DFT results

rev-vdW-DF2 run on reaction MeCpH* → (MeCp)* + H* on Rh(111), MeCpH: 1-methylcyclopentadiene finished: carbon-hydrogen distance in the activated complex (bond being broken) = 1.48 Å, imaginary frequency of the transition state (magnitude, rigid slab) = 853 cm-1, transition-state net Bader charge of the adsorbate = -0.07 e, zero-point energy correction to the forward activation energy = -0.12 eV
rev-vdW-DF2 run on CH3C(CH)OH* → CH3C(C)OH* + H* on Ir(211) finished: carbon-hydrogen distance in the activated complex (bond being broken) = 1.46 Å, imaginary frequency of the transition state (magnitude, rigid slab) = 751 cm-1, transition-state net Bader charge of the adsorbate = -0.17 e, zero-point energy correction to the forward activation energy = -0.13 eV
rev-vdW-DF2 run on H loss from cyclo[CH2CH2CH2CH2CH2CH2]* to the surface, giving cyclo[CH2CH2CH2CH2CH2CH]* + H*, on Ru(10-11) finished: carbon-hydrogen distance in the activated complex (bond being broken) = 1.61 Å, imaginary frequency of the transition state (magnitude, rigid slab) = 804 cm-1, transition-state net Bader charge of the adsorbate = -0.13 e, zero-point energy correction to the forward activation energy = -0.14 eV
rev-vdW-DF2 run on the reaction HCHO* → HCO* + H* on Mo(111) finished: carbon-hydrogen distance in the activated complex (bond being broken) = 1.63 Å, imaginary frequency of the transition state (magnitude, rigid slab) = 911 cm-1, transition-state net Bader charge of the adsorbate = -1.03 e, zero-point energy correction to the forward activation energy = -0.16 eV